Calculated properties

Formula & Symmetry & Functional & Remark & Result \\
\hline
Fe3Al4 & C2/m & DFT-r2SCAN & the magnetic order is undecided & maximum magnetic moment on an individual atom 2.41 Bohr magnetons; J_s 0.00 T; absolute spin polarisation at the Fermi level 0.00 %; ferromagnetic stabilization energy relative to the lowest competing magnetic order -3 meV per magnetic atom \\
Zr3PbB5 & P-6m2 & DFT-r2SCAN & - & V/N 12.9 Å3/atom \\